Simulation summary

With r2SCAN meta-GGA, we obtain for Sn₄Au₃Ba (space group P4/mmm) a Ba 5d PDOS at E_F (states/eV/Ba atom) of 0.35, an Au 5d PDOS at E_F (states/eV/Au atom) of 0.10, a Sn 5s PDOS at E_F (states/eV/Sn atom) of 0.073 and a Sn 5p PDOS at E_F (states/eV/Sn atom) of 0.40.

Calculations on Al₃Ga₂Zn₃ (space group Immm) with r2SCAN meta-GGA yield a mean atoms-in-molecules (AIM) basin volume for Zn of 16.3 Å^3, a mean atoms-in-molecules (AIM) basin volume for Ga of 18.1 Å^3 and a mean atoms-in-molecules (AIM) basin volume for Al of 13.8 Å^3.

Calculations on PbCu(SO4)(OH)2 (space group P21/m) with r2SCAN+U+rVV10 yield an EFG V_zz (Pb) of -25.8 ×10²¹ V/m², a Pb quadrupolar asymmetry parameter η_Q of 0.22, an EFG V_zz (Cu) of -12.1 ×10²¹ V/m², a Cu quadrupolar asymmetry parameter η_Q of 0.04, a Cu NQCC (absolute value) of 64.6 MHz and a highest zero-field quadrupole resonance frequency of the Cu nuclei of 32.3 MHz.

Calculations on MnSrP₂O₇ (space group P2₁/c) with r2SCAN+U yield an average partial charge on strontium by Bader partitioning of 1.72 e, an average partial charge on manganese by Bader partitioning of 1.59 e, an average partial charge on phosphorus by Bader partitioning of 3.87 e and an average partial charge on oxygen by Bader partitioning of -1.58 e.

With r2SCAN meta-GGA, we obtain for Zr3InC (space group Cmcm) a CIE L* of 74, a CIELAB red-green coordinate a* of 1, a CIE b* of 4 and a CIELAB chroma C* of 4.

Calculations on Au₂AgPd (space group P4/mmm) with r2SCAN meta-GGA yield a reflectivity for light of wavelength 450 nm of 51 %, a reflectivity for light of wavelength 550 nm of 52 %, a reflectivity for light of wavelength 633 nm of 62 % and a reflectivity for light of wavelength 650 nm of 63 %.

Calculations on TaScYb₂O₆ (space group P2₁/c) with r2SCAN meta-GGA yield a mean atoms-in-molecules (AIM) basin volume for Yb of 13.7 Å^3, a mean atoms-in-molecules (AIM) basin volume for Sc of 8.3 Å^3, a mean atoms-in-molecules (AIM) basin volume for Ta of 9.2 Å^3 and a mean atoms-in-molecules (AIM) basin volume for O of 12.8 Å^3.

With r2SCAN meta-GGA, we obtain for VRh2Pt8 (space group C2/m) a DOS(E_F) (with SOC) of 1.14 per eV per atom and a cohesive energy with SOC of 5.34 eV/atom.